ordered Ta$_{0.5}$Nb$_{0.5}$Mn$_2$ (space group P$\bar{3}$m1, #164)
functional: r2SCAN
states at Fermi level with spin-orbit coupling: 0.76 per eV per atom
cohesive energy with spin-orbit coupling: 4.54 eV/atom

LaMgAu4Ga2 (space group R-3m)
functional: r2SCAN
states at Fermi level with spin-orbit coupling: 0.37 per eV per atom